DFT results

Mg4MnTe4S (I-4, No. 82) by r²SCAN+rVV10 and HSE06 => largest longitudinal e 0.18 C/m², largest longitudinal d 4.5 pC/N, largest shear d 7.9 pC/N, size of hydrostatic d 0.0 pC/N, largest longitudinal g 68.3 mV m/N, largest thickness coupling k2 0.7 %